First-principles data

- BaLa2F8 in C2/m: r²SCAN highest phonon frequency ω_max 443 cm⁻¹, frequency of the uppermost LO branch as q → 0 443 cm⁻¹, average phonon frequency ⟨ω⟩ 214 cm⁻¹, equivalent Debye temperature for the first phonon frequency moment 411 K, largest gap in the phonon spectrum 14 cm⁻¹, ZPE 39.9 meV per atom